{"formula": "TlPbCdIn5O16H16F8", "sg": "P-1", "xc": "HSE06+D3", "D_calc [g/cm³]": 4.99}
{"formula": "Cs3InO6", "sg": "R32", "xc": "r2SCAN", "ΔHf [eV/atom]": -1.0}